First-principles data

Task: estimate the PET-OMat-S (machine-learned potential) result for hexagonal Hf6Si2P (space group P-62m) (remark: without LO-TO splitting).
Answer: highest optical phonon frequency at Γ 386 1/cm

Q: What does rVV10 give for orthorhombic Zr2SSe3 (space group Pmn2_1) (remark: without LO-TO splitting)?
A: The highest optical phonon frequency at Γ is 294 1/cm.

Q: What does SevenNet-0 (machine-learned potential) give for monoclinic Sr3Mg2Al4 (space group C2/m) (remark: without LO-TO splitting)?
A: The highest optical phonon frequency at Γ is 250 1/cm.

Task: estimate the GGA-PBEsol result for monoclinic RuAsSe (space group P2_1) (remark: without LO-TO splitting).
Answer: highest optical phonon frequency at Γ 320 1/cm

Q: What does EAM (force field) give for monoclinic Au3Ag7 (space group C2/m) (remark: without LO-TO splitting)?
A: The highest optical phonon frequency at Γ is 170 1/cm.

Q: What does GGA-PBEsol give for rhombohedral Cu6Zn (space group R-3) (remark: without LO-TO splitting)?
A: The highest optical phonon frequency at Γ is 233 1/cm.

Task: estimate the SevenNet-0 (machine-learned potential) result for trigonal RbMgRhCl6 (space group P312) (remark: without LO-TO splitting).
Answer: highest optical phonon frequency at Γ 284 1/cm

Q: What does PET-OMAD-S (machine-learned potential) give for trigonal CaMg5As4 (space group P-3m1) (remark: without LO-TO splitting)?
A: The highest optical phonon frequency at Γ is 281 1/cm.

Task: estimate the PET-OMAD-S (machine-learned potential) result for rhombohedral Ir3Sn4 (space group R-3m) (remark: without LO-TO splitting).
Answer: highest optical phonon frequency at Γ 191 1/cm

Task: estimate the GGA-PBEsol result for monoclinic La2PtSn2 (space group C2/m) (remark: without LO-TO splitting).
Answer: highest optical phonon frequency at Γ 171 1/cm

Task: estimate the rVV10 result for Pt3TeS4Se (space group R3) (remark: without LO-TO splitting).
Answer: highest optical phonon frequency at Γ 308 1/cm

Q: What does GGA-PBEsol give for WCo2Al (space group P4/mmm) (remark: without LO-TO splitting)?
A: The highest optical phonon frequency at Γ is 359 1/cm.

Q: What does PET-OMat-S (machine-learned potential) give for tetragonal Hf2CoN2 (space group I4/mmm) (remark: without LO-TO splitting)?
A: The highest optical phonon frequency at Γ is 607 1/cm.

Task: estimate the MACE-MPA-0 (machine-learned potential) result for tetragonal SrAg2Bi2 (space group P4/nmm) (remark: without LO-TO splitting).
Answer: highest optical phonon frequency at Γ 137 1/cm

Q: What does PET-OMAD-S (machine-learned potential) give for Y4CTe2 (space group C2/m) (remark: without LO-TO splitting)?
A: The highest optical phonon frequency at Γ is 436 1/cm.

Q: What does PET-OMat-S (machine-learned potential) give for orthorhombic Fe2Rh2Pt5 (space group Fmmm) (remark: without LO-TO splitting)?
A: The highest optical phonon frequency at Γ is 220 1/cm.

Task: estimate the PET-OMAD-S (machine-learned potential) result for tetragonal Y3Ag2Al (space group P4/mmm) (remark: without LO-TO splitting).
Answer: highest optical phonon frequency at Γ 231 1/cm

Task: estimate the SevenNet-l3i5 (machine-learned potential) result for Sc2BiO (space group P4/nmm) (remark: without LO-TO splitting).
Answer: highest optical phonon frequency at Γ 408 1/cm

Q: What does PET-MAD-S 1.6 (machine-learned potential) give for orthorhombic TiSnS4 (space group Imma) (remark: without LO-TO splitting)?
A: The highest optical phonon frequency at Γ is 364 1/cm.

Q: What does GGA-PBEsol give for tetragonal Mg4ScZn5 (space group P4/mmm) (remark: without LO-TO splitting)?
A: The highest optical phonon frequency at Γ is 244 1/cm.

Q: What does GGA-PBEsol give for Zr3CoNi2Al3 (space group P-62m) (remark: without LO-TO splitting)?
A: The highest optical phonon frequency at Γ is 337 1/cm.

Q: What does GGA-PBEsol give for tetragonal Ti3Fe2Ga (space group P4/mmm) (remark: without LO-TO splitting)?
A: The highest optical phonon frequency at Γ is 341 1/cm.

Task: estimate the EAM (force field) result for orthorhombic Ti5TaCo6 (space group Cmmm) (remark: without LO-TO splitting).
Answer: highest optical phonon frequency at Γ 303 1/cm

Task: estimate the SevenNet-0 (machine-learned potential) result for tetragonal Ag8In (space group I4/mmm) (remark: without LO-TO splitting).
Answer: highest optical phonon frequency at Γ 129 1/cm